First-principles data

We ran r2SCAN meta-GGA on orthorhombic cesium dihydrogen arsenate and found that its energy spacing of the two uppermost valence bands is 0.00 eV. When Cs$_{2}$NaPuCl$_{6}$ in No. 87 is calculated with r2SCAN+rVV10, the calculated bandgap is 1.15 eV. We ran r2SCAN meta-GGA on Sc$_{2}$RhGa in No. 225 and found that its Sc 3d partial density of states at the Fermi level per eV per Sc atom is 0.46, its Rh 4d partial density of states at the Fermi level per eV per Rh atom is 0.47, its Ga 4s partial density of states at the Fermi level per eV per Ga atom is 0.041 and its Ga 4p partial density of states at the Fermi level per eV per Ga atom is 0.35. When LaPtSi$_{2}$ in No. 63 is calculated with r2SCAN meta-GGA, the C$_{11}$ is 195 GPa, the C$_{12}$ is 91.6 GPa, the C$_{13}$ is 70.3 GPa, the C$_{22}$ is 215 GPa, the C$_{23}$ is 90.5 GPa and the C$_{33}$ is 210 GPa.